Calculated properties

- ZrFe4Sb (space group F-43m): r2SCAN interband ε2 at 3 eV 18, interband ε2 at 5 eV 8.5
- Ti2RhC (space group R-3m): r2SCAN interband ε2 at 0.5 eV 55, interband ε2 at 0.75 eV 48, interband ε2 at 1 eV 39, interband ε2 at 1.25 eV 25, interband ε2 at 1.5 eV 17, interband ε2 at 2 eV 20
- PdCuAgAu (space group P4mm): r2SCAN interband ε2 at 0.5 eV 21, interband ε2 at 0.75 eV 39, interband ε2 at 1 eV 29, interband ε2 at 1.25 eV 23, interband ε2 at 1.5 eV 18, interband ε2 at 2 eV 13
- Zr4RuCu3 (space group P4/mmm): r2SCAN interband ε2 at 0.5 eV 97, interband ε2 at 0.75 eV 46, interband ε2 at 1 eV 32, interband ε2 at 1.25 eV 30, interband ε2 at 1.5 eV 28, interband ε2 at 2 eV 15
- Ta4CoP (space group I422): r2SCAN interband ε2 at 0.5 eV 56, interband ε2 at 0.75 eV 52, interband ε2 at 1 eV 55, interband ε2 at 1.25 eV 35, interband ε2 at 1.5 eV 33, interband ε2 at 2 eV 23
- ordered Zr0.5Ti0.5B2 (space group P6/mmm): r2SCAN interband ε2 at 3 eV 13, interband ε2 at 5 eV 9.7
- Ba2AuIn4Ga3 (space group P-4m2): r2SCAN interband ε2 at 0.5 eV 63, interband ε2 at 0.75 eV 31, interband ε2 at 1 eV 21, interband ε2 at 1.25 eV 20, interband ε2 at 1.5 eV 25, interband ε2 at 2 eV 22
- SrAu4Zn6 (space group P-6m2): r2SCAN interband ε2 at 0.5 eV 121, interband ε2 at 0.75 eV 71, interband ε2 at 1 eV 51, interband ε2 at 1.25 eV 40, interband ε2 at 1.5 eV 27, interband ε2 at 2 eV 14